- Cd2Zn4S3Se3 in #156, neutral Zn-on-Se antisite defect (ZnSe) (site 1 of 3), 48 atoms per supercell, pure elements as reference: HSE06 (remark: doubtful: it includes the strain energy of another functional's geometry) defect formation enthalpy ΔHf 4.96 eV
- (1 0 0) Mo2Sb3 surface in #12, film thickness 11.8 Å: PBEsol work function Φ 4.81 eV
- ZrPd2In in Fm-3m: WC theoretical energy band gap 0.00 eV; vs experiment: band gap = 0 eV (Heusler, a metal, no gap)
- AuSb2S2 in #11, two-dimensional crystal, 2-layer stack: LDA (remark: doubtful: the k-mesh, or the interpolation on it, may be too coarse) DOS within ~0.2 eV of EF 0.225 states/eV per atom
- CdAs2 in #98, Ru on the Cd site (RuCd), 1/8 substitution: r2SCAN lattice parameter a 7.997 angstrom, c 4.647 angstrom, average of the 4 shortest interatomic distances from the doping site 2.490 angstrom, relative variation of the volume per atom -2.601 %
- Ta3Nb5N8 in P3m1: r2SCAN lattice parameter a 2.948 angstrom, c 23.05 angstrom
- Mg2CdZnO4 in #123, neutral Zn vacancy (VZn), supercell size: 32 atoms: LDA (remark: doubtful: the moment doesn't fit the electron count, so bands are partly filled on this k-mesh) net μ_spin per cell 1.711 Bohr magnetons, largest atomic spin magnetic moment 0.139 Bohr magnetons
- (10-10) MgPt2Ga surface in #194, film thickness 11.0 Å: PET-OMat-S (machine-learned potential) surface energy per unit area 1.45 J/m2
- YPtAs in #194, La on the Y site (LaY) (site 1 of 2), 1/12 substitution: r2SCAN DOS within ~0.4 eV of EF 0.253 states/eV per atom
- V3O7 in #59, neutral O vacancy (Vac_{O}) (site 2 of 3), supercell size: 40 atoms: r2SCAN+D3(BJ) theoretical energy gap between occupied and unoccupied states 0.000 eV
- (1 0 0) Pb4SnSe2Te3 surface in #107, film thickness 6.7 Å: r2SCAN ionization energy 4.36 eV
- NpFe2Ge2 in I4/mmm, (100) surface, 4.0 Å film: PBEsol (remark: doubtful) average nearest-neighbor distance 2.154 angstrom, film thickness (nucleus to nucleus) 3.237 angstrom, shortest interatomic distance d_min 2.035 angstrom